Computed values

At the GGA-PBEsol level, In3AlSbP2As (Ima2) shows a ΔE_mix vs. Amm2 In₃AlP₃As and Amm2 In₃AlSb₃As of 34.26 meV/atom.
At the vdW-DF3-opt2 level, monoclinic ordered In₀.₇₅Al₀.₂₅Sb₀.₃₇₅P₀.₃₇₅As₀.₂₅ (Cm, monoclinic) (remark: doubtful: it includes the strain energy of another functional's geometry) shows a ΔE_mix vs. Amm2 In₃AlP₃As and Amm2 In₃AlSb₃As of 40.97 meV/atom.